First-principles data

compound & case & functional & remark & core-level Hf 4f7/2 binding energy (from the vacuum level of the adsorbate-free surface, calibrated to one measured line) [eV] \\
\hline
fluorinated m-HfO$_{2}$(-111) slab with 18.3 F atoms per nm² of surface & surface Hf atom (bonded to 3 O and 4 F, and to Cl of the adsorbate; 1.8 Å below the adsorbate-free surface's top heavy atom) beside intact adsorbed HfCl4, adsorbate coverage of 0.76 per nm² & HSE06 ΔSCF on r2SCAN+rVV10 geometries & its lab check passed, but had no case like this; the surface is metastable, as it has a lower form; partly dissociated, with a bond stretched by over 18%; its calibration, in a metal, may not carry over; a bond of the surface opens; less sure, as electrons probably drifted into a level that the hole pulls down; less sure for a transition metal in a compound & 24.91 \\